At the r2SCAN+rVV10 level, Br1 F1 Pd1 in P2$_{1}$ shows an energy of formation of -0.87 eV per atom.

According to r2SCAN+U, Mn1 O5 V4 in P2$_{1}$/m has a density of 5.50 g/cm³ and an energy above competing phases of 34 meV/atom.